Compound, Symmetry, Case, Functional, Remark, Result
the gas-phase ligand exchange PtH2(MeCp)(CH3) + BH3 → PtH3(MeCp) + BH2CH3, -, -, transition-state theory with Eckart tunneling on ωB97M-V//ωB97X-D3(BJ), not checked against measurements, "log10 P_rxn (per collision, T = 100 °C, high-pressure limit) -14.1; log10 P_rxn (per collision, T = 200 °C, high-pressure limit) -12.0; log10 P_rxn (per collision, T = 300 °C, high-pressure limit) -10.6; log10 P_rxn (per collision, T = 400 °C, high-pressure limit) -9.7"
β-PbF2 (111) facet, -, "reaction Pb(NMe2)* + F* → Pb vacancy + PbF(NMe2)(g) at a top Pb atom (originally bonded to 7 F), 1.35 nm^2 surface supercell", rev-vdW-DF2//r2SCAN+rVV10, not checked against measurements; may include a rearrangement of the surface; the vacancy's form may be peculiar to r2SCAN+rVV10, energy cost of releasing the etch product from the surface into the gas phase 2.23 eV
"Zr(NEtMe)4 adsorbed on hydroxylated bixbyite In2O3(111), with 3.4 bridging OH per nm²", -, "coverage 0.56 per nm², reacted: ZrC12H33N4 (with H from the surface, on O)", ωB97M-V//r2SCAN+rVV10, not checked against measurements; other products may be lower, energy change on reactive adsorption of the gas-phase molecule (negative if exothermic) -2.24 eV
an O vacancy near the interface of orthorhombic Hf0.5Zr0.5O2(100) on amorphous Al2O3, -, "5.1 Å into the amorphous Al2O3 from interface 2, at a site bonded to 3 Al, Fermi level at the VBM of orthorhombic Hf0.5Zr0.5O2, against O2 molecules", HISS, one site in one model; a lower structure may be missing; not checked against measurements, defect formation energy in charge state +2 -1.12 eV
reaction Ni(tmeda)Cl* + AlH3Cl* → NiH(tmeda)Cl* + AlH2Cl* on Al-terminated NiAl(100), -, tmeda: tetramethylethylenediamine, rev-vdW-DF2, this method missed its lab check, ΔE‡ from the separately adsorbed reactants 0.11 eV
Cl solute atom in the [001]-tilt Σ5 (310) symmetric grain boundary of bcc W, -, "solute at the W site with the most free volume, 1 atom per 0.79 nm²", DFT (r2SCAN), this method missed its lab check, segregation energy relative to a substitutional site in bulk W (negative = favorable segregation) -1.82 eV
MgZnSe2, #115, "Ni atom occupying a Zn lattice site (NiZn), atomically ordered alloy", r2SCAN+rVV10 with HSE06 band edges, a further charge may be stable; this method missed its lab check, highest stable charge state 1 e; lower end of the stable charge-state range -1 e
N2H4(ads) → NH2NH(ads) + H(ads) on Mo(321) at a (CH3)3CN precoverage of 3.0 nm⁻², -, cell cross-section 1.67 nm^2, optB88-vdW//rev-vdW-DF2, not checked against measurements; the layer rearranges into a lower form than its reference; the layer has a lower arrangement that the search missed; the search may have missed a lower arrangement of the layer, "reaction energy relative to isolated adsorbed species, without coadsorbate interactions -1.14 eV"